First-principles data

Crystal	Space group	System	Theory	Remark	Result
NaGaSe2	I-42d	-	WC	-	hole effective mass (harmonic mean over directions) 0.449 m_0
LiUN2(001) surface	I41/amd	8.3-Å-thick slab	DFT (LDA)	-	magnetic moment 0.25 μ_B/atom
CsLa2CuSe4	Cmcm	Sb substituting for Se (next to 1 Cu), 1 in 16	BEEF-vdW	doubtful: it includes the strain energy of another functional's geometry	energy of substitution 2.99 eV
HfZr2TiN4(110) surface	P4mm	9.0-Å-thick slab	optB88-vdW	-	electronic density of states near the Fermi level (within about 0.2 eV) 0.422 states/eV per atom
YNi4ZnSn2	R-3m	-	r2SCAN+rVV10	-	mean atomic volume 15.6 A^3/atom
Ga2AlP3	P-4m2	neutral Al-on-Ga antisite (site 2 of 3), 48-atom cell	DD-r2SCANH	-	computed widest gap in the density of states around EF 2.421 eV; computed highest occupied to lowest unoccupied eigenvalue gap 2.421 eV
CsCl-type LuCd(110) surface	-	10.2-Å-thick slab	PET-MAD-S 1.6 (machine-learned potential)	-	surface energy per unit area 1.24 J/m^2
In2Ga2P3As	Pm	neutral indium antisite on the gallium site (In_Ga) (site 2 of 4), 32-site supercell, all Δμ = 0 relative to the elemental phases	DFT-HSE06	-	formation energy E_f 0.33 eV